DFT results

Calculations on cubic perovskite rubidium calcium bromide with hybrid DFT (HSE06) yield a ρ of 3.261 g/cc, an average nearest-neighbour interatomic distance of 3.091 angstrom, a lattice parameter a of 5.708 angstrom and an average distance from the Br site to its 2 nearest neighbors of 2.854 angstrom.
With HSE06+D3(BJ), we obtain for PtPdTe3S [P3m1] a minimum optical phonon frequency ω_min at the Γ point (imaginary modes negative) of 55.68 cm^-1.
Calculations on Cs2ZrCl6 (cesium hexachlorozirconate) [P-3m1, trigonal] (under uniaxial strain of +0.5% in the [1-100] direction) with MS1 yield an E_strain of 0.009 meV/atom and a σ_uniaxial (tensile > 0) of 0.101 GPa.
With WC, we obtain for Zn2Ge [Fm-3m] (remark: without LO-TO splitting) a highest phonon wavenumber at q = 0 (without LO–TO splitting) of 168 cm^-1.